Computed values

Compound & Space group & Case & Functional & Result \\
\hline
Mo$_{2}$OsIrN & Pmma, no. 51 & (100) facet, slab: large & r²SCAN & r²SCAN ΔE$_{ads}$(N) -0.91 eV; r²SCAN ΔE$_{ads}$(O) -0.06 eV; E$_{ads}$(N) − E$_{ads}$(O) (r2SCAN) -0.85 eV \\
W3Co2SiC & Fd-3m & (111) surface, slab: large & r²SCAN & r²SCAN ΔE$_{ads}$(N) -2.18 eV; r²SCAN ΔE$_{ads}$(O) -1.92 eV; E$_{ads}$(N) − E$_{ads}$(O) (r2SCAN) -0.26 eV \\
Fe$_{2}$MnAl & I4/mmm, no. 139 & (112) facet, slab: large & r²SCAN & r²SCAN ΔE$_{ads}$(N) -0.83 eV; r²SCAN ΔE$_{ads}$(O) -1.09 eV; E$_{ads}$(N) − E$_{ads}$(O) (r2SCAN) 0.26 eV \\
Tc$_{3}$Si & Immm, no. 71 & (010) facet, slab: large & r²SCAN & r²SCAN ΔE$_{ads}$(N) -1.25 eV; r²SCAN ΔE$_{ads}$(O) -0.96 eV; E$_{ads}$(N) − E$_{ads}$(O) (r2SCAN) -0.29 eV \\
MnFeOs$_{2}$ & Cmcm, no. 63 & (001) facet, slab: large & r²SCAN & r²SCAN ΔE$_{ads}$(N) -1.34 eV; r²SCAN ΔE$_{ads}$(O) -0.89 eV; E$_{ads}$(N) − E$_{ads}$(O) (r2SCAN) -0.45 eV \\
Hf$_{17}$Ge$_{18}$ & P2$_{1}$, no. 4 & (001) facet, slab: large & r²SCAN & r²SCAN ΔE$_{ads}$(N) -1.25 eV \\